{"formula": "clean Si(001)-(2×1) surface", "case": "reaction SiH3Cl(g) → SiH2Cl* + H* (dissociative adsorption) at the two atoms of one dimer (bare Si and bare Si), 2.36 nm² cell", "xc": "transition-state theory on rev-vdW-DF2//r²SCAN+rVV10", "remark": "r2SCAN+rVV10 missed its lab check on barriers", "base-10 logarithm of the rate constant (s⁻¹) at 800 °C, with the adsorbed state as the initial state": 11.5, "base-10 logarithm of the rate constant (s⁻¹) at 1000 °C, with the adsorbed state as the initial state": 11.6}